DFT results

DFT-r2SCAN gives Br at the Σ3 (111)[1-10] symmetric tilt grain boundary in fcc Cu (substituting for Cu on the boundary plane, one solute atom per 0.66 nm²) (remark: this method missed its lab check) a solute binding energy relative to a substitutional site in bulk Cu, negative if bound of 0.03 eV.